- Ni₄CaS₄O₄ [C2/m, #12]: DFT-HSE06 (remark: doubtful: the cell and its end members may not have kept one structure) mixing enthalpy with respect to R-3m CaNi₄O₈ and R-3m CaNi₄S₈ 27.28 meV per atom
- Ni₄CaS₂O₆ [P-3m1, #164]: DFT-r2SCAN (remark: doubtful: the cell and its end members may not have kept one structure) mixing enthalpy with respect to R-3m CaNi₄O₈ and R-3m CaNi₄S₈ 52.45 meV per atom